Computed values

- a-Al2O3 with an OH site density of 7.2 sites/nm², reaction SiMe3Cl → SiMe3* + Cl* (SiMe3Cl = chlorotrimethylsilane), 1.11 nm² supercell: r²SCAN+rVV10 (remark: this method missed its lab check on barriers; one patch of a glass that a learned potential made; the slab has a lower form) activation barrier from the adsorbed state 1.06 eV, saddle-point energy relative to the isolated reactants 0.36 eV
- fluorinated (-111) facet of m-HfO2 carrying 18.3 F per square nanometre, ligand transfer F* + SiCl4 → Cl* + SiFCl3, which hands Cl to a top Hf atom (originally bonded to 5 F and 3 O; already with 1 Cl in place of as many F), 1.31 nm² surface cell: ωB97M-V//r²SCAN+rVV10 (remark: r2SCAN+rVV10 missed its lab check on barriers; a higher saddle may lie on the way; the starting surface has a lower form; the surface is metastable, as it has a lower form) activation energy from the adsorbed state 1.16 eV, ΔETS (relative to the separated reactants) 0.66 eV, reverse barrier height referenced to the adsorbed products 0.47 eV, effective barrier including desorption, defined as the largest rise from any state to a later state 1.75 eV
- fluorine-passivated Si(100)-2×1 surface with one fluorine atom on each dimer atom, etch step (*O)2(*SiF)SiF + HF(g) → (*O)(*SiF)SiF2 + *OH (HF breaking the Si-O back bond; O inserted in two of its back bonds), 1.18 nm² surface cell: r²SCAN+rVV10 (remark: this method missed its lab check on barriers) activation energy from the adsorbed state 0.83 eV, ΔETS vs. isolated reactants 0.47 eV, reverse barrier 1.09 eV, overall Ea (max. rise from any state to a later state) 0.83 eV
- hydroxylated monoclinic ZrO2(-111), with 4.5 bridging OH per nm², reaction O-Hf(C5H5)(NMe2)2* + H2O → O-Hf(C5H5)(NMe2)(OH)* + HNMe2 (co-reactant's ligand exchange; following O-H* + HfCp(NMe2)3 → O-Hf(C5H5)(NMe2)2* + HNMe2; the grafted Hf is bonded to two O of the surface), 1.33 nm² cell: RPBE//r²SCAN+rVV10 (remark: r2SCAN+rVV10 missed its lab check on barriers; a higher saddle may lie on the way; the barrier may be largely the molecule's release from another site) activation energy from the adsorbed state 1.07 eV, energy of the transition state above the separated reactants 0.47 eV, Eb,rev referenced to the adsorbed products 1.01 eV, energetic span of the reaction path, desorption included (largest rise from any state to a later one) 1.07 eV
- bare (0001) face of ruthenium, reaction C4H10O3P* + H2 → BuPO3H2 + H* at a full inhibitor layer of butylphosphonic acid (bound by BuPO3H2 → PC4H10O3* + ½ H2; 5.7 per nm²), 1.57 nm² supercell: r²SCAN+rVV10 (remark: this method missed its lab check on layers' densities and losses; includes a rearrangement of the surface) activation barrier from the adsorbed state 0.77 eV
- α-cristobalite SiO2(101) with 4.9 single silanols per nm², reaction Ge-O-H* + Hf(NMe2)4 → Ge-O-Hf(NMe2)3* + HNMe2 (next cycle's ligand exchange; following O-H* + GeCl4 → O-GeCl3* + HCl and then O-GeCl3* + H2O → O-GeCl2(OH)* + HCl and then O-GeCl2(OH)* + H2O → O-GeCl(OH)2* + HCl and then O-GeCl(OH)2* + H2O → O-Ge(OH)3* + HCl; the grafted Ge is bonded to one O of the surface), 1.63 nm² cell: rev-vdW-DF2//r²SCAN+rVV10 (remark: r2SCAN+rVV10 missed its lab check on barriers; a barrierless path may exist; a lower path may exist) activation energy from the adsorbed state 0.26 eV, energy of the transition state above the separated reactants -1.11 eV, Eb,rev referenced to the adsorbed products 0.08 eV
- bare (110) face of tungsten, reaction thiophene → C4H3S* + H* (by C-H scission), 1.13 nm² supercell: rev-vdW-DF2//r²SCAN+rVV10 (remark: r2SCAN+rVV10 missed its lab check on barriers) activation barrier from the adsorbed state 0.80 eV, saddle-point energy relative to the isolated reactants -1.93 eV
- clean Si(001)-2×1, with its top layer of Ge, reaction S (adatom) + Ge (top layer) → S (top layer) + Ge (adatom) (an adatom's exchange into the top layer), 2.36 nm² cell: r²SCAN+rVV10 (remark: not checked against measurements; a spin crossing wasn't calculated; its electronic state is in doubt) forward activation energy 1.08 eV, reverse barrier 1.48 eV
- otherwise H-covered 4H-SiC(0001), reaction PH2* → PH* + H* (decomposition of an adsorbed fragment; the group's H moves to a surface Si atom that is two bonds from its site) at two neighbouring top atoms (Si-PH2 and bare Si), 0.98 nm² cell: r²SCAN+rVV10 (remark: this method missed its lab check on barriers) forward activation energy 0.38 eV, reverse barrier 0.70 eV
- disordered RuO2 layer on Ru(0001), with 3.8 OH per nm² (a model of ruthenium's native oxide), reaction O-[C4H12NSi]* + MoCl5 → O-MoCl4* + [C4H12NSi]Cl at a full inhibitor layer of bis(dimethylamino)dimethylsilane (bound by SiMe2(NMe2)2 + H* → SiC4H12N* + C2H7N; 1.9 per nm²), 1.57 nm² cell: optB88-vdW//r²SCAN+rVV10 (remark: not checked against measurements; a structure isn't fully relaxed; from a constrained structure, not a true saddle; its electronic state is in doubt; one patch of a glass that a learned potential made; the adsorbed precursor is ionized, so this holds only at about one per cell; the true top may be higher) activation barrier from the adsorbed state 2.69 eV
- amorphous Si3N4 with 4.3 NH2 and 4.3 NH per nm², reaction Ta(NtBu)(NMe2)3 → TaC10H27N4* (in which the surface's N-Si bond parts; Ta(NtBu)(NMe2)3 = (tert-butylimido)tris(dimethylamido)tantalum), 1.16 nm² cell: r²SCAN+rVV10 (remark: this method missed its lab check on barriers; crowded by its periodic images; its edge-sharing tetrahedra may be unusually reactive; one patch of a glass that a learned potential made; the slab has a lower form) activation barrier from the adsorbed state 1.24 eV
- InGaZnO4 glass, reaction Ga-O + H2 → Ga-H + H-O of one molecule with one Ga-O bond, single site picked for low TS energy, d(Ga–O) = 1.89 Å, attacked Ga coordination 5 O, leaving O coordination 2 Ga + 1 Zn, angles to the bond at that O = 96°, 149°: r²SCAN+rVV10 (remark: barely checked against measurements; a learned potential made the glass; other bonds change too; probably about 0.2 eV too low, to judge by coupled cluster on molecules; the search is unsure in glasses with a metal; reducing the cations instead may be far more favourable; includes the molecule's move from another atom, where it may react more easily; the attacked bond doesn't fully break) ΔE‡ relative to the molecule's lowest minimum beside the bond 0.11 eV